Computed values

At the r²SCAN+rVV10 level, BaBeCl4 (space group Pnna) shows a hole mass (along a) of 1.6 m_e, a hole mass (along b) of 4.3 m_e and a hole mass (along c) of 7.7 m_e. According to r²SCAN+rVV10, C4H6F4O2 (space group P2_1/c) has a hole mass (at 20° from [101]) of 2.7 m_e and a hole mass (along b) of 42 m_e. According to r²SCAN+rVV10, TeSe4 (space group Cc) has a hole mass (at 2° from c) of 0.36 m_e, a hole mass (along b) of 1.7 m_e and a hole mass (at 2° from the normal to the bc plane) of 18 m_e. According to r²SCAN+rVV10, RbTlPbBr6 (space group P312) has a hole mass (in the ab plane) of 7.3 m_e and a hole mass (along c) of 4.5 m_e. According to r2SCAN, KNbS2 (space group P63/mmc) has a hole mass (in the ab plane) of 0.67 m_e and a hole mass (along c) of 0.42 m_e. According to r2SCAN, Na3SF (space group Pnma) has a hole mass (along a) of 1.3 m_e, a hole mass (along c) of 1.4 m_e and a hole mass (along b) of 5.6 m_e. At the r2SCAN level, Na6Cu9P8O32 (space group P-1) shows a hole mass (at 7° from b) of 1.9 m_e, a hole mass (at 27° from [10−1]) of 7.1 m_e and a hole mass (at 13° from the normal to the bc plane) of 13 m_e. According to r2SCAN, PbCdK2 (space group Cmcm) has a hole mass (along a) of 0.35 m_e, a hole mass (along c) of 0.81 m_e and a hole mass (along b) of 2.3 m_e.